Simulation summary

Task: estimate the MS1 result for Ba2CrNbS6 (barium chromium niobium sulfide) in Fm-3m, no. 225 (remark: not the ground state).
Answer: total magnetic moment per atom 0.3 μB per atom

Q: What does WC give for the Pt-Ni-Ga compound PtNi2Ga in P4/mmm, no. 123?
A: The total magnetic moment per atom is 0.2 μB per atom.